α-cristobalite SiO2(101) with 4.9 single silanols per nm², etch step (*O)3Si(CH3) + O(g) → (*O)3Si(CH2•) + OH(g) (O• taking H), 1.63 nm² cell by rev-vdW-DF2//r²SCAN+rVV10 (remark: r2SCAN+rVV10 missed its lab check on barriers; semilocal DFT tends to lower or remove radicals' barriers) -> barrier height measured from the adsorbed state 0.01 eV, ETS relative to the separated reactants -0.32 eV
Si(111), with one F on each top Si atom, etch step (*Si)3Si• + SF4(g) → (*Si)3SiF + SF3(g) (the dangling bond taking F from SF4), 1.15 nm² cell by RPBE//r²SCAN+rVV10 (remark: r2SCAN+rVV10 missed its lab check on barriers; semilocal DFT tends to lower or remove radicals' barriers) -> barrier height measured from the adsorbed state 0.11 eV, ETS relative to the separated reactants 0.29 eV, activation energy of the reverse reaction, measured from the adsorbed products 1.87 eV, overall barrier including desorption (largest rise from any state to a later one) 0.29 eV
ZnF2(110), ligand transfer F* + SiCl4 → Cl* + SiFCl3, which hands Cl to a top Zn atom (originally bonded to 5 F), 1.65 nm² cell by r²SCAN+rVV10 (remark: this method missed its lab check on barriers) -> barrier height measured from the adsorbed state 0.66 eV, ETS relative to the separated reactants -0.17 eV, activation energy of the reverse reaction, measured from the adsorbed products 0.90 eV, overall barrier including desorption (largest rise from any state to a later one) 0.66 eV
a-Si3N4 slab terminated by NH2 (4.3 nm⁻²) and NH (4.3 nm⁻²), reaction N-H* + Si2H6 → N-SiH3* + SiH4, A = 1.16 nm² per cell by ωB97M-V//r²SCAN+rVV10 (remark: r2SCAN+rVV10 missed its lab check on barriers; a lower path may exist; its edge-sharing tetrahedra may be unusually reactive; one patch of a glass that a learned potential made; the slab has a lower form) -> barrier height measured from the adsorbed state 1.46 eV, apparent activation energy relative to the separated reactants 0.89 eV
Ru(0001), with a quarter layer of O in hcp hollows (2×2), reaction Ru(EtCp)2 → Ru(EtCp)* + EtCp* (Ru(EtCp)2 = bis(ethylcyclopentadienyl)ruthenium), 1.01 nm² cell by RPBE//r²SCAN+rVV10 (remark: r2SCAN+rVV10 missed its lab check on barriers; a structure isn't fully relaxed; crowded by its periodic images; the saddle may be that of another motion) -> barrier height measured from the adsorbed state 2.49 eV
bare TiN(100) surface, reaction [CH3O]* + Ru(EtCp)(dmpd) → dmpd* + [CH3O]Ru(EtCp) (Ru(EtCp)(dmpd) = (2,4-dimethylpentadienyl)(ethylcyclopentadienyl)ruthenium) at a full inhibitor layer of trimethoxy(propyl)silane (bound by Si(nPr)(OMe)3 → SiC5H13O2* + CH3O*; 1.7 per nm²), A = 1.78 nm² per cell by rev-vdW-DF2//r²SCAN+rVV10 (remark: not checked against measurements; from a constrained structure, not a true saddle; its electronic state is in doubt) -> barrier height measured from the adsorbed state 5.31 eV
amorphous HfO2 with 6.7 OH per nm², reaction C6H11* + H2 → C6H12 + H* at a full inhibitor layer of 3-hexyne (bound by hexyne + H* → C6H11*; 2.5 per nm²), 1.19 nm² cell by ωB97M-V//r²SCAN+rVV10 (remark: r2SCAN+rVV10 missed its lab check on layers' densities and losses; a higher saddle may lie on the way; one patch of a glass that a learned potential made) -> barrier height measured from the adsorbed state 3.30 eV, apparent activation energy relative to the separated reactants 3.14 eV
amorphous Al2O3 surface with an OH density of 7.2 nm⁻², reaction [C5H7O2]* + Mo(C6H6)2 → [C5H7O2]Mo(C6H6)* + C6H6 at a full inhibitor layer of acetylacetone (enol) (bound by Hacac + OH* → C5H7O2* + H2O; 3.6 per nm²), less one molecule per cell,, A = 1.11 nm² per cell by r²SCAN+rVV10 (remark: not checked against measurements; a lower path may exist; an unconfirmed saddle; one patch of a glass that a learned potential made; the slab has a lower form) -> barrier height measured from the adsorbed state 2.32 eV
Si(001)-(2×1):Cl, reaction SiH2(g) + Cl* → SiH2Cl* (insertion in a surface bond) at a surface Ge atom next to Si, A = 2.36 nm² per surface cell by r²SCAN+rVV10 (remark: not checked against measurements; a higher saddle may lie on the way; a lower path may exist) -> ΔE‡ (from the adsorbed state) 1.13 eV, activation energy of the reverse reaction 2.50 eV
bare Mo(110), reaction SiMe3(NMe2) → SiC4H12N* + CH3* (SiMe3(NMe2) = (dimethylamino)trimethylsilane), 1.12 nm² cell by RPBE//r²SCAN+rVV10 (remark: r2SCAN+rVV10 missed its lab check on barriers) -> barrier height measured from the adsorbed state 0.78 eV, apparent activation energy relative to the separated reactants 1.32 eV
bilayer-stepped 4H-SiC(000-1), otherwise H-saturated, reaction C2H2(g) → C2H2* (addition to dangling bonds; one C atom bonds to each site) at two neighbouring atoms of a step's edge (bare Si and bare Si), A = 2.62 nm² per surface cell by r²SCAN+rVV10 (remark: this method missed its lab check on barriers; a spin crossing wasn't calculated; a structure isn't fully relaxed; its electronic state is in doubt) -> activation barrier relative to an intermediate 0.16 eV, TS energy vs. separated reactants -0.15 eV, activation energy of the reverse reaction 3.89 eV, maximum uphill energy along the reaction pathway, from any state to any later one 0.16 eV
native oxide of tungsten, modeled as amorphous WO3 with 4.1 OH per nm², reaction O-H* + MoCl5 → O-MoCl4* + HCl, A = 1.46 nm² per cell by r²SCAN+rVV10 (remark: this method missed its lab check on barriers; a lower path may exist; one patch of a glass that a learned potential made) -> barrier height measured from the adsorbed state 1.23 eV, apparent activation energy relative to the separated reactants -0.20 eV
amorphous Ta2O5 with 4.7 OH per nm², reaction O-H* + hexyne → O-(hexyne·H)* (hexyne = 3-hexyne), 1.27 nm² cell by optB88-vdW//r²SCAN+rVV10 (remark: r2SCAN+rVV10 missed its lab check on barriers; a lower path may exist; one patch of a glass that a learned potential made; the saddle may be that of another motion; the slab has a lower form) -> barrier height measured from the adsorbed state 1.42 eV, apparent activation energy relative to the separated reactants 0.32 eV